Task: estimate the GGA-PBEsol result for FeMn<sub>3</sub>B<sub>2</sub> (Fmm2, orthorhombic) (+1% (001) biaxial strain).
Answer: V/N 8.5 Å3/atom

Q: What does HSE give for Ga4Sb3P (P-43m)?
A: The V/N is 26.6 Å3/atom.

Task: estimate the PET-OMat-S (machine-learned potential) result for Ti<sub>4</sub>RuAg (P4/mmm, tetragonal).
Answer: V/N 16.4 Å3/atom

Q: What does vdW-DF-cx give for Na<sub>2</sub>BaO<sub>2</sub> (P-3m1, trigonal)?
A: The V/N is 17.2 Å3/atom.

Task: estimate the r²SCAN result for ordered Ti<sub>3</sub>Mo<sub>0.5</sub>W<sub>0.5</sub>Co<sub>2</sub> (I4/mmm, tetragonal).
Answer: V/N 13.9 Å3/atom

Task: estimate the r2SCAN+SOC result for In3AlAs2Sb2 (Pmm2).
Answer: V/N 30.2 Å3/atom

Task: estimate the r²SCAN result for ZnAlAsSe (R3m, rhombohedral).
Answer: V/N 22.8 Å3/atom

Task: estimate the r²SCAN result for NiZrF6 (R-3).
Answer: V/N 15.9 Å3/atom

Task: estimate the SevenNet-0 (machine-learned potential) result for Zn3CdO2Se2 (C2).
Answer: V/N 18.5 Å3/atom

Task: estimate the r²SCAN result for Nb<sub>4</sub>W (R-3m, rhombohedral).
Answer: V/N 17.5 Å3/atom

Q: What does MS1 give for ordered AlP<sub>0.5</sub>Sb<sub>0.5</sub> (R3m, rhombohedral) (-4.5% (10-10) biaxial strain)?
A: The V/N is 23.5 Å3/atom.

Q: What does mBEEF give for ordered Sr<sub>0.5</sub>Ca<sub>0.5</sub>Sb<sub>2</sub> (P-1, triclinic) (+1% (001) biaxial strain)?
A: The V/N is 31.2 Å3/atom.

Task: estimate the LDA result for LaSH (P-6m2).
Answer: V/N 17.3 Å3/atom

Q: What does r²SCAN give for Cu<sub>2</sub>CdSnSeSTe<sub>2</sub> (Cm, monoclinic)?
A: The V/N is 26.4 Å3/atom.

Q: What does r²SCAN give for Ni4Ga3Ge (P4/mmm)?
A: The V/N is 12.1 Å3/atom.

Task: estimate the GGA-PBEsol result for SrPbHf<sub>2</sub>S<sub>2</sub>O<sub>4</sub> (Cm, monoclinic).
Answer: V/N 16.9 Å3/atom

Task: estimate the r2SCAN+D3(BJ) result for beryllium selenide (BeSe) (P4/nmm, tetragonal) (under uniaxial strain of +0.5% in the [100] direction).
Answer: V/N 18.5 Å3/atom

Q: What does LDA give for MnIrPtAu (Pmmm) (remark: not the ground state)?
A: The V/N is 14.4 Å3/atom.

Q: What does LAK give for HfAuAl (F-43m, cubic)?
A: The V/N is 20.7 Å3/atom.

Q: What does HSE03 give for FrRb<sub>3</sub>TeSe (I2<sub>1</sub>2<sub>1</sub>2<sub>1</sub>, orthorhombic)?
A: The V/N is 50.6 Å3/atom.

Q: What does HSE give for LaCu<sub>2</sub>InO<sub>4</sub> (P-3m1, trigonal) (+1.5% (0001) biaxial strain)?
A: The V/N is 16.3 Å3/atom.

Q: What does rVV10 give for ZrTiSnS<sub>6</sub> (P3m1, trigonal) (under uniaxial strain of -1% in the [11-20] direction)?
A: The V/N is 22.1 Å3/atom.

Task: estimate the SOGGA result for ordered Hg<sub>0.25</sub>Zn<sub>0.75</sub>S<sub>0.5</sub>Se<sub>0.5</sub> (Pm, monoclinic).
Answer: V/N 22.0 Å3/atom

Task: estimate the GGA-PBEsol result for BeZn<sub>4</sub>S<sub>4</sub>Te (R3m, rhombohedral).
Answer: V/N 19.8 Å3/atom